compound, space group, system, method, remark, result
perovskite-structured SrHfO3, -, "(001) epilayer, biaxial strain -1%, SG P21/m, pseudocubic a ≤ b, single domain, T = 0 K, const. strain", r²SCAN+rVV10 with PBEsol's Born charges and ε∞, not checked against measurements, permittivity between fields of ±1 MV/cm (normal to the film) 28.8; polarization induced by 1 MV/cm (normal to the film) 2.46 μC/cm²; energy density stored at 1 MV/cm (normal to the film) 1.23 J/cm³
CaPtIn, Pnma, "r2SCAN structure, axes b < a < c", LAK + Boltzmann transport with a constant relaxation time, the same calculation in r2SCAN missed its lab check on Hall coefficients for a constant mean free path; so anisotropic that a polycrystal's value can lie far from the mean, ordinary weak-field Hall coefficient at 295 K (negative if electron-like) (field along a) 5.05 ×10⁻¹⁰ m³/C; ordinary weak-field Hall coefficient at 295 K (negative if electron-like) (field along b) 0.364 ×10⁻¹⁰ m³/C; ordinary weak-field Hall coefficient at 295 K (negative if electron-like) (field along c) 2.25 ×10⁻¹⁰ m³/C; ordinary weak-field Hall coefficient at 295 K (negative if electron-like) (averaged over directions) 2.55 ×10⁻¹⁰ m³/C
the reaction NiO(dmap)* → NiO* + dmap* on Ni(111), -, dmap: 1-dimethylamino-2-propoxide, harmonic transition-state theory on r²SCAN+rVV10//rev-vdW-DF2, the same calculation in rev-vdW-DF2 missed its lab check on barriers; the saddle has no imaginary mode on a rigid slab; DFT didn't follow the whole path, "log10 of the forward rate constant in s⁻¹ (200 °C) 0.2; log10 of the forward rate constant in s⁻¹ (300 °C) 2.4; log10 of the forward rate constant in s⁻¹ (400 °C) 3.9; log10 of the backward rate constant in s⁻¹ (300 °C, per site at unit coverages) 7.0"
the bcc Mo(110) / one sheet of 2H-MoS2 / bcc Mo(110) junction, -, "listed from the bottom up, matched at 6:5:6 surface cells, strained by up to 1.5%, each crystal's close-packed rows turned from the last one's by 19° then 19°, taking the sheet's zigzag rows", vdW-DF-cx, the same calculation in r2SCAN missed its lab check; an idealized interface, work of adhesion (between the 2H-MoS2 and the upper Mo) 1.97 J/m²